Calculated properties

Ir, substitutional Ag, Ag doping level: 6.25%
functional: HSE06
density of states N(E) averaged over approximately EF ± 0.4 eV: 0.664 states/eV per atom

InB₄Sb₅ (Cm, No. 8), neutral missing Sb atom (next to 2 B), supercell size: 30 atoms
functional: r²SCAN+SOC
density of states N(E) averaged over approximately EF ± 0.4 eV: 0.137 states/eV per atom

Ba₄As (I4/m, No. 87)
functional: HSEsol
density of states N(E) averaged over approximately EF ± 0.4 eV: 0.770 states/eV per atom

WSnS₃Se (Imm2, No. 44)
functional: r²SCAN+SOC
density of states N(E) averaged over approximately EF ± 0.4 eV: 0.317 states/eV per atom

TaNbMoP3 (Amm2), Hf substituting for Nb, 1 in 5
functional: BEEF-vdW
density of states N(E) averaged over approximately EF ± 0.4 eV: 0.292 states/eV per atom

Sc₂AgGa₂ (C2/m, No. 12), substitutional Ti on the Sc site (next to 4 Ag and 6 Ga), 1-in-12 replacement
functional: r²SCAN
density of states N(E) averaged over approximately EF ± 0.4 eV: 0.605 states/eV per atom

Y₂AgCu₄Ga₃ (C222, No. 21)
functional: r²SCAN+SOC
density of states N(E) averaged over approximately EF ± 0.4 eV: 0.503 states/eV per atom

Ti₃SiCN (P3̄m1, No. 164), substitutional O on the C site, 1-in-8 replacement
functional: HSE06
density of states N(E) averaged over approximately EF ± 0.4 eV: 0.275 states/eV per atom

TaIr₅ (Cmmm, No. 65), neutral missing Ta atom, supercell size: 36 atoms
functional: PBEsol
density of states N(E) averaged over approximately EF ± 0.4 eV: 0.784 states/eV per atom

TaS₂ (R3̄m, No. 166), substitutional O on the S site, O doping level: 5.56%
functional: HISS
remark: doubtful: a reported test of magnetic order or of stability may not show what is said of it
density of states N(E) averaged over approximately EF ± 0.4 eV: 0.263 states/eV per atom

NbW₃S₄Te₄ (Pm, No. 6), substitutional Sc on the W site (next to 1 S), 1-in-6 replacement
functional: PBEsol
density of states N(E) averaged over approximately EF ± 0.4 eV: 0.519 states/eV per atom

MgAgSn (I4/mmm, No. 139), neutral missing Sn atom, supercell size: 30 atoms
functional: r²SCAN
density of states N(E) averaged over approximately EF ± 0.4 eV: 0.352 states/eV per atom

PtNi2B (Cmcm), neutral O interstitial, 24-atom cell
functional: r²SCAN
density of states N(E) averaged over approximately EF ± 0.4 eV: 0.620 states/eV per atom

TiTaMoRh (F-43m), Cr substituting for Mo, 1 in 8
functional: HSE06
density of states N(E) averaged over approximately EF ± 0.4 eV: 0.331 states/eV per atom

BaPdGa6 (P4/mmm), neutral Ga vacancy (next to 5 Ga), 32-atom cell
functional: r²SCAN
density of states N(E) averaged over approximately EF ± 0.4 eV: 0.353 states/eV per atom

Yb₅Ag₃ (Fmmm, No. 69), neutral N interstitial, supercell size: 32 atoms
functional: HSEsol
density of states N(E) averaged over approximately EF ± 0.4 eV: 0.481 states/eV per atom